Simulation summary

formula  symmetry  system  method  remark  result
wurtzite GaN  P63mc  Ca on Ga's site next to Ca on Ga's site, charge -1, spin 1/2, about Cs symmetry, nucleus: N with 4 Ga at 1.93 to 1.96 Å, 2.94 Å from the atom with the most spin, mean of 2 alike  r2SCAN on HSE06 geometries  in a test radical the isotropic part was over 25% off the all-electron value  isotropic ¹⁴N hyperfine coupling a 4.52 MHz; axial ¹⁴N hyperfine coupling b (A∥ = a + 2b) 2.79 MHz
wurtzite AlN  -  Li atom occupying an Al lattice site paired with a S atom occupying a N lattice site, charge +1, spin 1, about Cs symmetry, nucleus: N with 4 Al at 1.88 to 1.90 Å, 2.91 Å from the atom with the most spin, mean of 2 alike  hybrid DFT (HSE06)  -  isotropic ¹⁴N hyperfine coupling a 1.43 MHz; axial ¹⁴N hyperfine coupling b (A∥ = a + 2b) 1.22 MHz; quadrupole coupling eQVzz/h of ¹⁴N 0.12 MHz; field-gradient asymmetry η 0.57; net spin on the atom (in its Voronoi cell) 0.041 electrons; net s spin on the atom (in its PAW sphere) 0.002 electrons
hexagonal BN  -  N antisite on the B site, at the measured lattice, charge +1, spin 1/2, about D3h symmetry, nucleus: N with 1 N at 1.38 Å and 2 B at 1.48 Å, 1.38 Å from the atom with the most spin, mean of 3 alike  PBEsol on HSE06 geometries  -  isotropic ¹⁴N hyperfine coupling a -0.59 MHz; axial ¹⁴N hyperfine coupling b (A∥ = a + 2b) 6.25 MHz; quadrupole coupling eQVzz/h of ¹⁴N 5.16 MHz; net spin on the atom (in its Voronoi cell) 0.110 electrons
β-Si3N4  P63/m  Tc on Si's site, charge 0, spin 1/2, about Cs symmetry, nucleus: N with 2 Si at 1.70 to 1.71 Å and 1 Tc at 1.90 Å, 1.9 Å from the atom with the most spin, mean of 2 alike  PBEsol on HSE06 geometries  -  isotropic ¹⁴N hyperfine coupling a -0.27 MHz; axial ¹⁴N hyperfine coupling b (A∥ = a + 2b) 5.38 MHz; quadrupole coupling eQVzz/h of ¹⁴N -1.25 MHz; net spin on the atom (in its Voronoi cell) 0.107 electrons